First-principles data

| Formula | System | Method | Remark | Result |
|---|---|---|---|---|
| a-In–Ga–Zn–O with cation ratio In:Ga:Zn = 1:4:1 | O atom (bonded to 1 In and 2 Ga; to 3 Ga without the defect; 2.86 Å from the defect) at an O vacancy (charge +2; the missing O was bonded to 1 In and 2 Ga; nearest metals In at 1.8 Å, Ga at 2.2 Å, Ga at 2.5 Å, In at 3.2 Å and Ga at 3.5 Å) | r2SCAN | such values missed their lab check; a learned potential made the glass; includes a lasting rearrangement of the glass | oxygen-17 quadrupolar coupling C_Q 6.16 MHz; asymmetry parameter of the nuclear quadrupole interaction 0.64 |
| HfSiO4 with an amorphous structure | reaction Hf-O + HBr → Hf-Br + H-O of one molecule with one Hf-O bond, at one 1.99 Å bond picked for a low transition state, with the attacked Hf bonded to 5 O, and the leaving O to 1 Si and 1 Hf at an angle of 109° to the bond, at the transition state | r2SCAN+rVV10 | a learned potential made the glass; the attacked bond doesn't fully break | imaginary frequency (rest of the glass fixed) 175 cm^-1; r(Hf_attacked–O_leaving) 2.07 angstrom; r(Hf_attacked–Br_molecule) 3.09 angstrom; interatomic distance between the reacting molecule's Br and the migrating H 1.55 angstrom; distance of the transferred hydrogen atom from the leaving oxygen atom 1.44 angstrom |
| wurtzite AlN with Zn on 16.7% of the cation sites and Zr on 16.7% of the cation sites | (0001) film at +3% biaxial strain, one quasi-random Al32Zn8Zr8N48 cell, lowest unconstrained path found for polarization reversal in 48 formula units | LDA | not checked against measurements | ferroelectric switching energy barrier 55.4 meV per formula unit |
| silicon | nearest-neighbor Zn_{Si}–Co_{i} pair, charge 0, spin 1/2, about Cs symmetry, nucleus: Zn with 4 Si at 2.29 to 2.60 Å and 1 Co at 2.40 Å, part of the defect, 2.4 Å from the atom with the most spin | r2SCAN on HSE06 geometries | the ground state is unsure; may be spin-contaminated | ∫(ρ↑ − ρ↓) dV over the atom's Voronoi cell -0.008 electrons |
| a-Ga-Zn-O (cation ratio Ga:Zn = 2:1) | Ga atom (bonded to 4 O; to 5 O without the defect; 2.18 Å from the defect) at an O vacancy holding one H (charge +1; as H on metal; the missing O was bonded to 2 Ga and 2 Zn; nearest metals Ga at 1.7 Å, Ga at 2.2 Å, Zn at 2.5 Å, Zn at 2.5 Å and Zn at 2.9 Å) | r2SCAN | not checked against measurements; a learned potential made the glass; without the cell's charged background, about 0.2 eV higher per unit of positive charge; with the core hole its sign may differ | initial-state Ga 1s core-level shift (CLS) from the mean Ga binding energy in the defect-free film 0.69 eV; defect-induced initial-state shift in the Ga 1s binding energy of the same atom 0.61 eV |
| bare α-Al2O3 (0001) substrate | O atom (bonded to C, and to Al of the surface; O-C 1.24 Å, O-surface Al 1.95 Å) of intact adsorbed dicobalt hexacarbonyl tert-butylacetylene, surface coverage 0.73 nm⁻² | r2SCAN on r2SCAN+rVV10 geometries | a bond of the surface opens | ground-state Bader charge of O -1.30 e |
| reaction Ir(cod)(Cp)* → Ir(cyclo[CCHCHCHCH])(cod)* + H* on Ir(211) precovered with 7.7 CO per nm² | 1.82 nm² cell, cod: 1,5-cyclooctadiene | r2SCAN+rVV10//rev-vdW-DF2 | the same calculation in rev-vdW-DF2 missed its lab check on clean surfaces' barriers; the saddle has no imaginary mode on a rigid slab; the barrier may be too low, as DFT didn't follow the whole path; any barrier to entering the layer is left out | energy of the activated complex relative to the reactant in the gas phase -1.17 eV |
| gallium nitride | nearest-neighbor Sc_{Ga}–V_{N} pair, charge +2, spin 1/2, about Cs symmetry, nucleus: Ga with 4 N at 1.92 to 2.00 Å, 6.04 Å from the atom with the most spin, mean of 2 alike | HSE06 | - | ⁶⁹Ga quadrupole coupling constant 18.2 MHz; nuclear quadrupole coupling asymmetry η 0.49; ∫(ρ↑ − ρ↓) dV over the atom's Voronoi cell 0.003 electrons; Ns↑ − Ns↓ in the atom's PAW sphere 0.001 electrons; atomic p spin population ρp (PAW sphere) 0.002 electrons; d-orbital spin population in the atom's PAW sphere 0.001 electrons |